## CrCo2Al (space group Fm-3m), +2% biaxial strain in the (001) plane
DFT (LDA) results
electronic DOS in a window of about ±0.2 eV centered on the Fermi energy: 1.094 states/eV per atom
mean Fermi speed: 1.159 10⁵ m/s
spin polarisation of the electronic states near the Fermi level: 95.59 %
largest atomic spin magnetic moment: 1.425 μ_B

## Sr₆AsN (space group No. 12)
DFT-PBEsol results
cell volume per atom: 38 Å^3/atom

## Ni₃Ir₂Co₄ (space group No. 12)
PET-OMat-S (machine-learned potential) results
polycrystalline transverse sound velocity: 2.905 km s⁻¹
Debye temperature from elastic wave velocities: 420.7 K

## SnZrHfSe₆ (space group No. 146)
rVV10 results
ΔHf: -0.9 eV atom⁻¹

## CuAu-type IrNb, -1.5% [100] uniaxial strain, lateral dimensions fixed
DFT-r2SCAN results
lowest zone-centre optic mode frequency (negative when imaginary): 152.1 cm-1

## Al₅P₃BiSb (space group No. 160)
PET-OMat-S (machine-learned potential) results
C44: 29.53 GPa
Hill-averaged Poisson ratio: 0.276
polycrystalline longitudinal sound velocity: 5.202 km s⁻¹
polycrystalline transverse sound velocity: 2.893 km s⁻¹
Debye temperature from elastic wave velocities: 329.2 K

## Cs₆OPo₂ (space group No. 164)
DFT-r2SCAN results
lowest zone-centre optic mode frequency (negative when imaginary): 24.23 cm-1
average ε∞: 4.294
n∞ (orientational average): 2.072

## BiSrBaBr (space group No. 166)
PET-MAD-S 1.6 (machine-learned potential) results
cell volume per atom: 42 Å^3/atom

## Au₂BaTe₂ (space group No. 164)
rev-vdW-DF2 results
remark: without LO-TO splitting
maximum zone-center phonon frequency (no LO-TO splitting): 124 cm-1

## Ga₃Sb₃Te₄Se₂ (space group No. 2)
PET-OMAD-S (machine-learned potential) results
lowest zone-centre optic mode frequency (negative when imaginary): 30.32 cm-1

## NbAlCa₂O₆ (space group No. 87)
DFT-PBEsol results
remark: doubtful
electron effective mass: 1.38 m_e

## ReNbSeTe₃ (space group No. 156)
rVV10 results
remark: doubtful: two programs disagree under rVV10
net magnetic moment μ: 0.0 μ_B/atom